Computed values

Formula  Space group  Theory  Remark  Result
Mg5InAl9Te20(1-10) surface  P1  r²SCAN+rVV10  may be polar  surface energy 0.57 J/m²
Li3SF  Pm-3m  DFT-r2SCAN  -  net moment 0.00 μB per atom